Computed values

The (100) surface plane of MgPt2Ni [I4/mmm, #139] (3.9 Å film) was studied in DFT-PBEsol, where its largest spin moment on one atom equals 0.000 μB.